Relaxed structures from a DFT study of these cases:
- an N dangling bond (backed by three Ga) with O in place of the N near the interface of HfO2 on GaN(0001)
- an N dangling bond (backed by three Ga) near the interface of HfO2 on GaN(0001)

They can include metastable forms and reference structures, such as a clean host or a free molecule. Learned potentials proposed many of the starting structures, and made any amorphous part.

A periodic cell (Ga75H3Hf36N74O74, charge +1, net moment 1 μB), relaxed in HSE06:
262
Lattice="11.4785 0 0 -0.4415 11.47 0 0.3635 -0.1144 23.3649" pbc="T T T"
N 6.716 0.412 0.081
N 8.935 2.605 0.104
N 5.79 3.375 0.092
N 2.555 3.971 0.113
N 4.914 6.352 0.093
N 1.818 7.008 0.113
N 10.227 7.85 0.101
N 0.968 10.246 0.13
N 0.551 1.575 0.196
N 10.943 4.719 0.154
N 6.983 8.599 0.172
N 9.306 10.916 0.323
N 3.649 0.984 0.378
O 8.008 5.576 0.369
N 4.088 9.364 0.38
Ga 4.363 4.54 0.719
Ga 0.542 8.412 0.708
Ga 8.816 9.066 0.717
Ga 8.481 0.847 0.797
Ga 10.719 2.905 0.827
Ga 7.544 3.758 0.833
Ga 1.24 5.254 0.784
Ga 9.817 6.094 0.841
Ga 5.897 10.09 0.797
Ga 5.381 1.621 0.871
Ga 2.221 2.211 0.904
Ga 6.643 6.81 0.923
Ga 3.526 7.51 0.858
Ga 2.692 10.665 0.862
Ga -0.37 11.38 0.997
N 4.431 4.564 2.715
N 0.5 8.386 2.705
N 8.862 9.125 2.711
N 5.797 9.957 2.744
N 8.451 0.75 2.755
N 5.362 1.531 2.8
N 2.252 2.254 2.836
N 10.664 2.994 2.795
N 7.561 3.793 2.785
N 1.343 5.313 2.75
N 9.765 6.095 2.785
N 6.659 6.838 2.823
N 3.57 7.61 2.783
N 2.703 10.67 2.804
N 11.083 11.406 2.89
Ga 6.691 0.262 3.42
Ga 3.595 0.991 3.429
Ga 8.894 2.519 3.428
Ga 5.779 3.323 3.408
Ga 2.68 4.057 3.404
Ga 11.075 4.793 3.417
Ga 8.012 5.573 3.431
Ga 4.882 6.322 3.42
Ga 1.782 7.095 3.395
Ga 10.209 7.886 3.386
Ga 7.114 8.646 3.397
Ga 4.037 9.403 3.407
Ga 0.947 10.129 3.448
Ga 9.29 10.901 3.418
Ga 0.489 1.741 3.472
N 7.117 8.642 5.349
N 6.689 0.226 5.358
N 3.592 0.987 5.368
N 0.489 1.754 5.407
N 8.891 2.517 5.382
N 5.793 3.302 5.355
N 2.696 4.061 5.361
N 11.083 4.812 5.376
N 8.002 5.587 5.378
N 4.901 6.348 5.362
N 1.806 7.107 5.354
N 10.206 7.881 5.351
N 4.037 9.396 5.353
N 0.94 10.151 5.389
N 9.312 10.917 5.366
Ga 8.45 0.728 6.015
Ga 5.364 1.504 5.975
Ga 2.265 2.267 5.99
Ga 10.652 3.037 6.039
Ga 7.565 3.799 5.998
Ga 4.464 4.567 5.993
Ga 1.368 5.327 6.009
Ga 9.771 6.099 6.011
Ga 6.669 6.864 6.003
Ga 3.573 7.619 5.999
Ga 0.484 8.373 6.021
Ga 8.879 9.142 6.019
Ga 5.798 9.911 6
Ga 2.712 10.669 5.999
Ga 11.081 11.431 6.004
N 5.379 1.49 7.91
N 2.274 2.268 7.931
N 7.578 3.796 7.947
N 4.482 4.569 7.934
N 5.796 9.907 7.944
N 2.712 10.674 7.942
N 11.529 -0.02 7.952
N 8.459 0.719 7.965
N 10.665 3.044 8.007
N 1.375 5.332 7.973
N 9.77 6.1 7.972
N 6.668 6.871 7.961
N 3.573 7.622 7.957
N 0.481 8.379 7.975
N 8.884 9.151 7.974
Ga 3.614 0.999 8.539
Ga 5.8 3.271 8.535
Ga 2.721 4.048 8.549
Ga 6.684 0.212 8.584
Ga 0.526 1.748 8.596
Ga 8.886 2.502 8.58
Ga 11.089 4.845 8.638
Ga 7.996 5.593 8.58
Ga 4.9 6.352 8.593
Ga 1.813 7.118 8.608
Ga 10.189 7.879 8.642
Ga 7.119 8.657 8.63
Ga 4.037 9.406 8.592
Ga 0.935 10.18 8.565
Ga 9.347 10.923 8.635
N 6.696 0.2 10.526
N 3.641 1.01 10.463
N 5.81 3.252 10.461
N 2.759 4.04 10.486
N 7.976 5.588 10.529
N 4.025 9.416 10.546
N 0.933 10.199 10.499
N 0.563 1.765 10.567
N 8.89 2.484 10.551
N 11.104 4.856 10.646
N 4.876 6.354 10.559
N 1.796 7.118 10.591
N 10.186 7.882 10.599
N 7.111 8.674 10.581
N 9.377 10.934 10.597
Ga 7.545 3.785 11.046
Ga 2.366 2.269 11.125
Ga 10.672 3.029 11.068
Ga 4.523 4.527 11.118
Ga 1.464 5.282 11.139
Ga 6.665 6.891 11.14
Ga 0.466 8.45 11.119
Ga 2.704 10.72 11.08
Ga 8.441 0.669 11.152
Ga 5.395 1.488 11.163
Ga 3.564 7.656 11.186
Ga 11.576 -0.017 11.251
Ga 9.702 6.121 11.287
Ga 8.875 9.159 11.333
Ga 5.768 9.937 11.257
O 10.602 2.798 12.921
O 7.515 3.685 12.916
O 4.799 4.227 12.947
H 8.85 9.25 12.889
O 2.505 11.04 12.863
O 5.379 1.266 12.969
O 2.501 2.405 13.023
O 2.06 5.282 12.957
O 6.408 6.888 12.985
O 0.644 8.636 12.993
O 0.337 0.101 13.124
O 8.317 0.616 13.072
O 9.279 6.24 13.063
O 3.401 7.867 13.075
O 5.642 9.923 13.117
Hf 8.815 2.475 13.887
Hf 1.554 7.067 13.9
Hf 0.704 1.95 13.983
Hf 6.441 5.096 14.087
Hf 3.921 0.832 14.169
Hf 5.149 8.036 14.176
Hf 3.349 4.358 14.337
Hf 1.225 10.221 14.323
O 4.71 6.032 14.621
Hf 6.87 11.101 14.583
O 11.461 6.005 14.696
O 8.983 4.101 15.046
Hf 9.446 6.192 14.995
O 6.813 9.023 14.969
O 1.88 0.823 15.149
O 1.491 3.427 15.222
O 3.078 10.463 15.168
O 10.462 1.858 15.371
O 2.433 5.943 15.444
O 7.723 1.702 15.466
O 3.984 2.539 15.455
O 7.449 6.291 15.548
O 1.438 8.305 15.488
O 5.567 0.378 15.552
O 6.029 4.098 15.792
O 11.324 10.186 15.788
O 8.54 10.758 15.86
O 4.287 8.378 16.111
O 9.709 7.957 16.213
Hf 0.721 4.981 16.335
Hf 7.859 8.892 16.628
Hf 10.722 0.2 16.672
Hf 6.034 2.22 16.69
O 10.011 5.276 16.838
Hf 9.406 3.165 16.888
Hf 4.19 10.386 16.852
Hf 2.542 2.229 17.043
Hf 3.014 7.13 17.039
Hf 0.016 8.607 17.141
O 6.232 10.147 17.151
O 2.459 4.379 17.377
Hf 6.714 5.454 17.406
O 4.681 5.888 17.352
O 0.849 1.245 17.545
O 0.744 6.615 17.549
O 7.57 3.435 17.555
O 3.55 0.517 17.709
O 11.399 3.667 17.662
O 6.976 7.496 17.862
O 2.101 8.898 17.884
O 9.824 1.461 18.037
O 4.432 2.815 18.108
O 10.672 10.211 18.186
O 6.126 0.919 18.355
O 8.238 9.588 18.646
Hf 3.875 4.709 18.804
O 8.443 5.76 18.798
Hf 10.42 5.597 18.857
O 4.428 9.881 18.866
O 10.35 7.638 19.128
Hf 11.533 2.274 19.2
O 5.905 4.798 19.235
O 3.153 6.758 19.163
Hf 6.404 10.562 19.153
O 2.142 2.74 19.337
Hf 4.344 1.111 19.614
Hf 8.019 7.59 19.629
O 10.07 3.717 19.657
Hf 2.879 8.963 19.745
Hf 9.673 10.481 19.943
O 11.408 0.579 20.326
O 8.378 0.157 20.422
O 6.48 8.872 20.374
O 2.344 10.745 20.363
O 5.737 0.035 20.747
O 5.557 2.481 20.707
O 1.376 5.133 20.752
O 1.352 7.904 20.826
O 3.929 4.708 20.955
O 9.05 8.761 21.007
Hf 6.194 4.37 21.147
O 10.105 5.897 21.059
O 6.929 6.422 21.105
O 11.179 9.872 21.247
O 2.956 1.485 21.35
O 11.682 2.874 21.304
O 7.946 3.372 21.275
Hf 10.84 7.833 21.297
O 4.01 8.061 21.301
Hf 2.151 3.35 21.415
Hf 2.661 6.452 21.367
Hf 7.112 1.32 21.483
Hf 1.432 -0.032 21.623
Hf 9.983 3.947 21.675
Hf 5.918 7.895 21.964
H 3.941 0.965 22.724
H 9.778 10.806 22.68
